{"compound": "rhombohedral BiFeO₃", "space_group": "R3c", "method": "r2SCAN", "largest on-site spin moment [μ_B]": 3.746, "measured": "ordered moment = 3.7 μB (perovskite, for Fe, neutron diffraction)"}
{"compound": "FeNi₂Br₆", "space_group": "C2/m", "method": "PBEsol", "largest on-site spin moment [μ_B]": 3.538}
{"compound": "TaMo₂ReS₈", "space_group": "Pmm2", "system": "neutral native Mo interstitial (Moᵢ), supercell of 24 atoms", "method": "vdW-DF2", "largest on-site spin moment [μ_B]": 0.000}
{"compound": "In2MnFeO6", "space_group": "P-6m2", "method": "HSE06", "remark": "not the ground state", "largest on-site spin moment [μ_B]": 3.969}